{"formula": "polar orthorhombic (Pca21) ZrO2", "case": "(001) film, ε_biax = +2%, homogeneous ferroelectric switching with a tetragonal intermediate structure", "xc": "r²SCAN", "remark": "not checked against measurements", "spontaneous polarization (half the charge switched along c) [μC/cm²]": 42.7}